When a vacancy of O in θ-Al2O3 [C2/m] (charge -1, spin 1/2, on the O site with 3 Al at a mean 1.79 Å, about Cs symmetry, nucleus: Al with 5 O at 1.89 to 2.07 Å, with the most spin) is calculated with DD-PBE0 on HSE06 geometries (remark: the isotropic part lacks core polarization), the isotropic ²⁷Al hyperfine coupling a is 790 MHz and the axial ²⁷Al hyperfine coupling b (A∥ = a + 2b) is 22.0 MHz.
When a N-on-Al antisite defect in wurtzite aluminum nitride [No. 186] (charge +3, spin 1/2, about Cs symmetry, nucleus: Al with 4 N at 1.88 to 1.91 Å, 4.77 Å from the atom with the most spin, mean of 2 alike) is calculated with PBEsol on HSE06 geometries (remark: the isotropic part lacks core polarization), the isotropic ²⁷Al hyperfine coupling a is 2.12 MHz and the axial ²⁷Al hyperfine coupling b (A∥ = a + 2b) is 0.23 MHz.